Computed values

DFT (r2SCAN) gives Se-doped BAs (F-43m, 5.7×10²⁰ cm⁻³, 1.56% of As sites substituted) (periodic dopants in the neutral charge state, lattice vectors of the r2SCAN-relaxed undoped host, spin-orbit effects omitted) (remark: the same calculation in HSE06 missed its lab check) an optical mass for the same number of electrons added to the frozen bands of the undoped host of 0.330 m_0 and an unscreened plasma frequency ħω_p (rigid-band model of the undoped host, same electron density) of 1.54 eV.
DFT (r2SCAN) predicts that As-doped Si₃Ge (P-4m2, 0.521% of Si sites substituted, 1.9×10²⁰ cm⁻³) (long-range-ordered alloy, q = 0 dopant with periodic images, nearest neighbors 2 Si and 2 Ge, r2SCAN lattice of the undoped host, site point group mm2, no SOC) (remark: the same calculation in HSE06 missed its lab check; another form is close in energy, and other methods may prefer it; the sampled k-points may miss some valleys) has an optical mass m_opt with the donors replaced by host atoms and jellium at the same free-electron count of 0.451 m_0 and an unscreened ħω_p (undoped host, same electron count, jellium background) of 0.759 eV.
TASK on r2SCAN geometries gives α-Ga2O3 (R-3c) with Ce on 1.56% of the Ga sites (6.5×10²⁰ cm⁻³) (periodic array of neutral dopants, at the undoped r2SCAN lattice, no spin-orbit coupling) (remark: the same calculation in HSE06 missed its lab check; dopant states pin the Fermi level, so the carrier count is an estimate) an optical mass for the same number of electrons added to the frozen bands of the undoped host of 0.315 m_0 and an unscreened plasma frequency ħω_p (rigid-band model of the undoped host, same electron density) of 0.694 eV.
DFT (r2SCAN) gives S-doped GaP (F-43m, 7.7×10²⁰ cm⁻³, 3.12% of P sites substituted) (periodic dopants in the neutral charge state, lattice vectors of the r2SCAN-relaxed undoped host, spin-orbit effects omitted) (remark: the same calculation in HSE06 missed its lab check) an optical mass for the same number of electrons added to the frozen bands of the undoped host of 0.420 m_0 and an unscreened plasma frequency ħω_p (rigid-band model of the undoped host, same electron density) of 1.59 eV.
HSE06 on r2SCAN geometries predicts that Si-doped InAlP₂ (P-4m2, 6.25% of In sites substituted, 6.8×10²⁰ cm⁻³) (long-range-ordered alloy, regularly spaced neutral dopants, constrained to the pristine r2SCAN cell, no SO coupling) (remark: this method missed its lab check; the sampled k-points may miss some valleys) has an optical mass m_opt with the donors replaced by host atoms and jellium at the same free-electron count of 0.415 m_0 and an unscreened ħω_p (undoped host, same electron count, jellium background) of 1.50 eV.
LAK on r2SCAN+rVV10 geometries predicts that 2H-MoSe2 (P63/mmc) with Sb on 2.08% of the Se sites (6.7×10²⁰ cm⁻³) (bulk layered crystal, periodic array of neutral dopants, at the undoped r2SCAN+rVV10 lattice, no spin-orbit coupling) (remark: the same calculation in HSE06 missed its lab check) has a hole optical mass from rigid-band filling of the pure host to the same carrier concentration of 0.992 m_0 and an unscreened plasma frequency ħω_p (rigid-band model of the undoped host, same hole density) of 0.967 eV.
TASK on r2SCAN+rVV10 geometries predicts that 2H-MoS2 (P63/mmc) with Sb on 1% of the S sites (3.7×10²⁰ cm⁻³) (bulk layered crystal, periodic array of neutral dopants, at the undoped r2SCAN+rVV10 lattice, no spin-orbit coupling) (remark: the same calculation in HSE06 missed its lab check) has a hole optical mass from rigid-band filling of the pure host to the same carrier concentration of 0.752 m_0 and an unscreened plasma frequency ħω_p (rigid-band model of the undoped host, same hole density) of 0.823 eV.
HSE06 on r2SCAN geometries predicts that AlP (F-43m) with Mg on 3.12% of the Al sites (7.6×10²⁰ cm⁻³) (periodic array of neutral dopants, at the undoped r2SCAN lattice, no spin-orbit coupling) (remark: this method missed its lab check) has a hole optical mass from rigid-band filling of the pure host to the same carrier concentration of 0.616 m_0 and an unscreened plasma frequency ħω_p (rigid-band model of the undoped host, same hole density) of 1.30 eV.